Calculated properties

r2SCAN, static, by perturbation theory run on Cu2 Mg1 S4 Si1 in No. 31 finished: static powder SHG coefficient = 2.68 pm/V, maximum static SHG coefficient for parallel polarizations = 4.42 pm/V
r²SCAN run on Mg-Fe-Co compound MgFeCo in No. 74, (301) slab finished: E_surf = 1.8 J m⁻²
r²SCAN run on hafnium ruthenium telluride (Hf8RuTe6) in No. 59 finished: rigidity modulus = 39 GPa, modulus of elasticity = 97 GPa
r²SCAN run on Sc5GeS4 in I4/m finished: r2SCAN square-wire resistivity ρ (w = 8 nm, T = 300 K, any SOC correction included) = 33.7 μΩ-cm, Drude relaxation time at room temperature (r2SCAN, with any spin-orbit correction) = 8.6 fs, phonon-limited resistivity at 77 K from the Ziman formula (r2SCAN, including any spin-orbit correction) = 2.81 μΩ-cm, Drude plasma frequency from r2SCAN, SOC-corrected where applicable = 4.81 eV, temperature coefficient of resistivity (TCR) due to electron-phonon scattering at room temperature = 0.381 % per K, resistivity anisotropy ρ_max/ρ_min (r2SCAN, with any spin-orbit correction) = 1.07